Simulation summary

| Formula | Symmetry | System | Functional | Remark | Result |
|---|---|---|---|---|---|
| CaYRh2 | P4/mmm | (110) surface, 4.8 Å film | LDA | doubtful: it includes the strain energy of another functional's geometry | surface energy γ 1.38 J/m² |
| Ca2AlGeAs | P-1 | neutral Ca vacancy (8-fold site), 30-atom cell | HSE06 | - | calculated largest energy gap near the Fermi level 0.258 eV; calculated HOMO-LUMO energy gap ΔE_HL 0.000 eV |
| VNi3RuSi3 | I212121 | - | PET-OMat-S (machine-learned potential) | - | polycrystalline shear modulus in the Voigt-Reuss-Hill approximation 55.53 GPa; VRH-averaged elastic modulus E 151.9 GPa; highest Γ-point phonon frequency of the simulation cell 410.1 cm-1; mixing enthalpy with respect to P4/mmm VRu4Si3 and P4/mmm VNi4Si3 33.03 meV atom⁻¹; Voigt-Reuss-Hill Poisson ratio ν_VRH 0.368; polycrystalline longitudinal sound velocity 6.072 km s⁻¹ |
| cubic InZnPtZr | F-43m, No. 216 | - | SevenNet-l3i5 (machine-learned potential) | without LO-TO splitting | highest phonon wavenumber at q = 0 (without LO–TO splitting) 139 cm-1 |
| orthorhombic Co2Y2Mg3 | Cmmm, No. 65 | neutral yttrium vacancy (V(Y)), 35-atom supercell | r²SCAN | - | mean radial shift ⟨Δr⟩ of the defect's first neighbours (negative if inward) -0.093 Å; largest host-atom relaxation distance 0.487 Å |
| triclinic Ni5Rh4Fe4 | P-1, No. 2 | neutral iron vacancy (V(Fe)), 26-atom supercell | r²SCAN | - | DOS within ~0.4 eV of E_F 0.753 states/eV per atom; spin polarization P close to the Fermi level -38.86 %; net μ_spin per cell 36.4 Bohr magnetons; largest on-site spin moment 3.274 Bohr magnetons |
| monoclinic PtZrSSe3 | Cm, No. 8 | freestanding sheet, 1-layer | MS-PBEl | doubtful: it includes the strain energy of another functional's geometry | formation energy -0.83 eV atom⁻¹ |
| Ti3V | Cmcm | - | HSE06 | doubtful: it includes the strain energy of another functional's geometry | formation energy 0.06 eV atom⁻¹ |
| monoclinic Zr2Ti3C2N3 | C2/m, No. 12 | (100) surface, d_slab = 9.0 Å | vdW-DF-cx | - | DOS within ~0.2 eV of E_F 0.425 states/eV per atom |
| rhombohedral Au2PdMg4 | R-3m, No. 166 | (0001) surface, d_slab = 14.6 Å | SOGGA | - | surface energy γ 0.92 J/m² |
| tetragonal ordered In0.2Ga0.8As0.4Sb0.6 | I-4m2, No. 119 | substitutional tin on the antimony site (Sn(Sb)) (next to 4 Ga), substituted fraction x = 1/15 | PBEsol | - | ΔE_sub 0.72 eV |
| tetragonal Bi2Sr4O | I4mm, No. 107 | (100) surface, d_slab = 12.4 Å | PBEsol | - | surface energy γ 0.74 J/m² |